Simulation summary

At the r2SCAN ΔSCF on r2SCAN+rVV10 geometries level, a surface Zn atom (bonded to 4 O; 1.3 Å below the adsorbate-free surface's top heavy atom; one of 2 alike) beside intact adsorbed H2O2 on hydroxylated wurtzite ZnO(0001) (5.6 bridging OH/nm²) (coverage 0.92 per nm²) (remark: the slab has an unscreened polarization field; the slab's own field lowers the top's lines by roughly 0.2 eV against the substrate's; its calibration, in a metal, may not carry over; at best metastable, as a reacted form is lower; a bond of the surface opens) shows a core-level Zn 2p3/2 binding energy (from the vacuum level of the adsorbate-free surface, calibrated to one measured line) of 1024.69 eV.

According to HSE06 ΔSCF on r2SCAN+rVV10 geometries, a Zn atom (bonded to 2 Ge of the surface) of the adsorbed product of the step ZnEt* → Zn* + Et* (earlier: ZnEt2 dissociates at its bond to Et) on clean (100) surface of germanium with p(2×2) ordering of buckled dimers (coverage 0.78 per nm²) (remark: its lab check passed, but had no case like this; its calibration, in a metal, may not carry over; the product may have lower forms) has a core-level Zn 2p3/2 binding energy (from the vacuum level of the adsorbate-free surface, calibrated to one measured line) of 1027.09 eV.

According to PBEsol ΔSCF on r2SCAN+rVV10 geometries, a Zn atom (bonded to 2 C, and to N of the surface) of intact adsorbed ZnMe2 on bare TiN(100) surface (coverage 0.86 per nm²) (remark: its lab check passed, but had no case like this; its calibration, in a metal, may not carry over) has a core-level Zn 2p3/2 binding energy (from the Fermi level, calibrated to one measured line) of 1021.97 eV.

According to PBEsol ΔSCF on r2SCAN+rVV10 geometries, a Zn atom (in C2H5Zn; bonded to C, and to N of the surface) of the adsorbed product of the step ZnEt2 → ZnEt* + Et* on bare AlN(10-10) surface (coverage 1.08 per nm²) (remark: its lab check passed, but had no case like this; its calibration, in a metal, may not carry over; the product may have lower forms) has a core-level Zn 2p3/2 binding energy (from the vacuum level of the adsorbate-free surface, calibrated to one measured line) of 1027.44 eV.